Calculated properties

Task: estimate the DFT-r2SCAN result for PbBeSi2O6 (space group C2/c).
Answer: electrons per atom (filled shells, Pb 6s) 1.8, band centre from the valence band top (filled shells, Pb 6s) -5.02 eV, electrons per atom (filled shells, Pb 6p) 0.8, band centre from the valence band top (filled shells, Pb 6p) -2.85 eV, electrons per atom (filled shells, Si 3p) 0.9 and band centre from the valence band top (filled shells, Si 3p) -4.96 eV

Q: What does DFT-r2SCAN give for Sc6MgIn (space group P4/mmm)?
A: The states at the Fermi level is 0.87 per eV per atom.